First-principles data

HfSi$_{4}$C$_{5}$ [R3m, No. 160] / PET-OMat-S (machine-learned potential) / lowest Γ-point phonon frequency excluding acoustic modes (imaginary reported as negative) 21.46 cm-1
ordered Hf$_{0.5}$Zr$_{0.5}$Sn$_{0.5}$Ge$_{0.5}$O$_{4}$ [Pm, No. 6], -0.5% strain applied along the [001] axis / GW (G0W0 from PBEsol) / calculated bandgap energy 3.8 eV
HfZr$_{2}$CN$_{2}$ [C2, No. 5] / DFT-r2SCAN / near-Fermi-level density of states (DOS, window half-width ≈ 0.4 eV) 0.263 states/eV per atom
rhombohedral Pr2TiAlO6 [R-3], +1% uniaxial strain along [0001] / DFT-r2SCAN / maximum local spin moment 2.142 μB
Li$_{2}$HfWO$_{6}$ [P4/m, No. 83] / WC (remark: doubtful) / effective mass of electrons 0.66 m0
CaAg4PSb [R3m] / DFT-PBEsol / ΔH$_{f}$ -0.3 eV atom⁻¹
ordered Sn$_{0.5}$Ge$_{0.5}$O$_{2}$ [Cmmm, No. 65], +3% strain applied along the [001] axis / HSE06@PBE / calculated direct gap E$_{g}$,dir 2.147 eV
Al5GaN6 [P4/mmm] / DFT-r2SCAN (remark: doubtful) / hole effective mass (harmonic mean over directions) 0.595 m0